amorphous AlN, reaction Al-N + HCl → Al-Cl + H-N of one molecule with one Al-N bond, at one 1.9 Å bond picked as typical, with the attacked Al bonded to 4 N, and the leaving N to 4 Al at angles of 112°, 116° and 121° to the bond, in the product / r2SCAN+rVV10 (remark: a learned potential made the glass; other bonds change too; the molecule falls apart with no barrier; the attacked bond doesn't fully break) / internuclear distance r between the attacked aluminum and the leaving nitrogen 1.90 Å / Al–Cl distance (attacked atom to the molecule's Cl) 2.69 Å / internuclear distance r from the transferred H to the Cl of the attacking molecule 2.21 Å / distance between the leaving N and the transferred H 1.03 Å
isolated Au atom on free-standing monolayer 1H-MoS2 containing a tilt grain boundary of misorientation angle 21.8° made of 5- and 7-membered rings with Mo-Mo homoelemental bonds / RPBE on r2SCAN+rVV10 geometries (remark: not checked against measurements) / activation energy for penetration of the sheet from the site where it lands 2.49 eV
gas-phase dissociation CoEt(CO)3 → Co(CO)3 + C2H5 / ωB97M-V//ωB97X-D3(BJ) (remark: not checked against measurements; the double hybrid and the other functionals disagree) / BDE at 0 K 1.67 eV
amorphous InGaZnO4, In atom (bonded to 5 O; 3.14 Å from the defect) at an O vacancy holding one H (charge -1; as H on metal; the missing O was bonded to 1 Ga and 3 Zn; nearest metals Zn at 1.8 Å, Zn at 1.9 Å, Zn at 2.0 Å, Ga at 3.0 Å and In at 3.3 Å) / LAK on r2SCAN geometries (remark: such values missed their lab check, which had only other elements; a learned potential made the glass; it may ionize in a larger cell; metals trap two of the electrons, and in HSE06 such forms are almost never as stable as charge +1; the sign means little, as η is near 1) / ¹¹⁵In quadrupole coupling C_Q (eQV_zz/h) 87 MHz